DFT results

Formula, Symmetry, System, Theory, Remark, Result
ordered Hf0.6Zr0.4S0.8Se1.2, "Cm, monoclinic", "2D form, 1-layer slab", HSE06+D3, -, energy of cleavage 0.24 J/m^2
purple plague (AuAl2), Fm-3m, "Bi substituting for Al, 1 in 32", r²SCAN, -, unit-cell edge length a 6.047 angstrom; average distance from the dopant site to its 4 nearest neighbors 2.792 angstrom; volume change per atom 1.831 %
ordered GaTe0.125Se0.625S0.25, "P3m1, trigonal", "Se_{i}^{×}, 48-atom supercell, elemental reference states", LDA, doubtful: it includes the strain energy of another functional's geometry, E_f 0.58 eV
K1 La2 O6 Ta1, "C2/m, monoclinic", "Cl_{O} (site 1 of 4), 1 out of 24", HSE, -, unit-cell edge length a 12.87 angstrom; length of lattice vector b 5.863 angstrom; cell length c 8.955 angstrom; average distance from the dopant site to its 4 nearest neighbors 2.743 angstrom; volume change per atom 2.804 %
Sr2PtSn6, P-3m1, -, v2-sregTM, -, average DOS within approximately ±0.2 eV of the Fermi level 0.448 states/eV per atom
Bi1 In2 Mg1, "P4/mmm, tetragonal", "Va_{Bi}^{×}, cell size N_atoms = 32", HSE, -, average DOS within approximately ±0.4 eV of the Fermi level 0.426 states/eV per atom
ScNb2O6, P21/c, -, r²SCAN, -, average volume per atom 11.9 A^3/atom
Al4 Mg1 Y1(100), "Immm, orthorhombic", 11.2 Å thick film, GGA-PBEsol, -, average DOS within approximately ±0.2 eV of the Fermi level 0.544 states/eV per atom
Ca1 O5 Se2(001), "C2/c, monoclinic", 8.0 Å thick film, HISS, -, calculated energy band gap 5.86 eV
CrAlF6, R-3, "Cd substituting for Al, 1 in 4", HSE, -, calculated largest energy gap near the Fermi level 4.202 eV; calculated highest occupied to lowest unoccupied eigenvalue gap 0.000 eV; net spin magnetic moment per cell 11 Bohr magnetons; highest spin moment of any atom 2.577 Bohr magnetons
B1 C1 Fe3 Ho1, "P6_3/mmc, hexagonal", -, HSE, -, net magnetization 1.66 μB per atom
Hf2 Se2 Te4 Ti1, -, 2D form, GGA-PBEsol, -, average DOS within approximately ±0.4 eV of the Fermi level 0.296 states/eV per atom
Al5 Ta4, "I4/mmm, tetragonal", -, SevenNet-l3i5 (machine-learned potential), -, E_f -0.30 eV per atom
O5 Ta2, "Pmmn, orthorhombic", "Rh_{Ta}, x_Rh = 25%", r²SCAN, "doubtful: the moment doesn't fit the electron count, so bands are partly filled on this k-mesh", net spin magnetic moment per cell 0.556 Bohr magnetons; highest spin moment of any atom 0.226 Bohr magnetons
UCuSb2, P4/nmm, -, SevenNet-l3i5 (machine-learned potential), -, average volume per atom 22.3 A^3/atom
ordered AlAs0.5Sb0.5, "Pm, monoclinic", "Si_{Al} (site 1 of 6), 1 out of 12", r²SCAN, -, unit-cell edge length a 7.302 angstrom; length of lattice vector b 4.189 angstrom; cell length c 10.21 angstrom; average distance from the dopant site to its 4 nearest neighbors 2.530 angstrom; volume change per atom -0.311 %
Ga1 Ru4 Ti5(110), "P4/mmm, tetragonal", 8.7 Å thick film, r2SCAN+SOC, -, average DOS within approximately ±0.2 eV of the Fermi level 0.691 states/eV per atom
Mo2 Zn1(10-10), "P-3m1, trigonal", 19.1 Å thick film, MS1, doubtful: it includes the strain energy of another functional's geometry, γ_surf 3.17 J/m^2
As1 S3 Sc4, "I4/mmm, tetragonal", -, HSE, doubtful: it includes the strain energy of another functional's geometry, E_f -1.94 eV per atom
La3 P1 Se2(001), "Immm, orthorhombic", 12.8 Å thick film, HSE, -, average DOS within approximately ±0.2 eV of the Fermi level 0.389 states/eV per atom
Au, "Im-3m, cubic", "Cr_{Au}, x_Cr = 6.25%", WC, -, average DOS within approximately ±0.4 eV of the Fermi level 0.348 states/eV per atom; near-EF spin polarization 26.76 %; net spin magnetic moment per cell 4.066 Bohr magnetons; highest spin moment of any atom 3.566 Bohr magnetons
InSbSSe2, -, sheet, SCAN+rVV10, -, calculated largest energy gap near the Fermi level 1.006 eV; calculated highest occupied to lowest unoccupied eigenvalue gap 1.006 eV
In4 Sn5, "C2/m, monoclinic", -, GGA-PBEsol, without LO-TO splitting, highest phonon wavenumber at q = 0 (without LO–TO splitting) 112 cm⁻¹
Sr2SnO4 (strontium orthostannate), "P42/ncm, tetragonal", "substitutional Re impurity at the Sn site, 1 in 4", r²SCAN, -, substitution energy E_sub 1.17 eV